First-principles data

compound & space group & system & theory & remark & overall ΔE per removed atom [eV] \\
\hline
AlF3 in the amorphous phase & - & reaction Al* + 3 F* + C2H6(g) → Al vacancy + AlF2(C2H5)(g) + HF(g) at a top Al atom (originally bonded to 5 F), 1.39 nm² supercell & rev-vdW-DF2//r2SCAN+rVV10 & r2SCAN+rVV10 missed its lab check on which materials etch; one site of one small amorphous model & 5.44 \\
bulk ruthenium & P63/mmc & etch reaction Ru(s) + 3 Hhfac(g) → Ru(hfac)3(g) + 1.5 H2(g) & RPBE//r2SCAN+rVV10 & only r2SCAN+rVV10 has a lab check's verdict & 1.28 \\
a-HfO2 with an areal fluorine density of 6.7×10¹⁴ cm⁻² & - & reaction Hf* + 4 F* + 2 H(Me2amd)(g) → Hf vacancy + HfF2(Me2amd)2(g) + 2 HF(g) (Me2amd = N,N'-dimethylacetamidinate) at a top Hf atom (originally bonded to 5 F and 1 O), 1.19 nm² supercell & ωB97M-V//r2SCAN+rVV10 & r2SCAN+rVV10 missed its lab check on which materials etch; one patch of a glass that a learned potential made; the surface is metastable, as it has a lower form & 5.01 \\
bulk CoCl2 crystal & R-3m & etch reaction CoCl2(s) + HBr(g) → CoClBr(g) + HCl(g) & RPBE//r2SCAN+rVV10 & only r2SCAN+rVV10 has a lab check's verdict & 0.63 \\